DFT results

Lu₂ScAlO₆ (lutetium scandium aluminum oxide) in P4/mmm | B3LYP | calculated direct band gap: 4.555 eV
Zr2CN in R-3m | PBE | cell volume per atom: 12.6 Å³ per atom
C₂SiTi in P6₃mc | PBE | cell volume per atom: 11.8 Å³ per atom
ordered KCl₀.₇₅Br₀.₂₅ in R-3m, +1% biaxial strain parallel to (0001) | PBEsol | unit cell dimension a: 4.511 Å | c: 43.36 Å | D_calc: 2.234 g/cm³ | average nearest-neighbour interatomic distance: 3.157 Å | shortest center-to-vertex distance in the K coordination polyhedron: 3.144 Å | distance from potassium to the furthest atom in its first coordination sphere: 3.248 Å
CsAuF₂ (cesium gold fluoride) in R-3m | PBE | calculated direct band gap: 0.464 eV
cubic barium fluoride in Fm-3m, -3% biaxial strain parallel to (110) | GW (G₀W₀@PBE) | calculated VBM–CBM gap: 9.51 eV; vs measured: unstrained BaF2 (Fm-3m): band gap = 10.6 eV
TiMoS₄ (titanium molybdenum sulfide) in P-6m2 | r2SCAN+D3(BJ) (remark: doubtful) | density of electronic states g(E) within roughly 0.2 eV on either side of the Fermi level: 0.149 states/eV per atom
ordered GaP₀.₄As₀.₆ in R3m | SevenNet-l3i5 (machine-learned potential) | cell volume per atom: 22.4 Å³ per atom
BaFe2PbO6 in P4/mmm, -2.4% biaxial strain in the (001) plane | r2SCAN | calculated VBM–CBM gap: 0.00 eV
ordered Cd₀.₂₅Hg₀.₂₅Mg₀.₅Se in Pmm2, shear strain of +1.5% between the [010] and [100] directions | r2SCAN | calculated direct band gap: 1.353 eV
Sn2GeSiO8 in Imm2, -3.6% biaxial strain in the (001) plane, other dimensions held | PBE | calculated direct band gap: 2.029 eV
RuCoNi₂Si₈ (ruthenium cobalt nickel silicide) in R3m, under 6 GPa | PBEsol | volumetric strain: -3.138 %